First-principles data

bare monoclinic HfO2(001), surface Hf atom (bonded to 5 O, and to 2 O of the adsorbate; 0.9 Å below the adsorbate-free surface's top heavy atom; one of 2 alike) beside reacted O3 (split into O2 (on Hf) and O (on Hf and O)), coverage 0.95 per nm²
functional: r2SCAN+rVV10
remark: the surface is metastable, as it has a lower form; other products may be lower
smallest bond length d(Hf–O): 2.02 angstrom
distance from Hf to its farthest bonded O neighbor: 2.22 angstrom
d_min(Hf_surf–O_ads): 2.30 angstrom
d_max(Hf–O_ads): 2.67 angstrom